DFT results

We ran r2SCAN on Sc₁₀Si₃Sb₃ (space group P-62m) and found that its 400–700 nm absorption cross section per volume of a sphere in water in the small-particle limit is 16 μm²/μm³ and its 700–1350 nm absorption cross section per volume of a sphere in water in the small-particle limit is 5.8 μm²/μm³.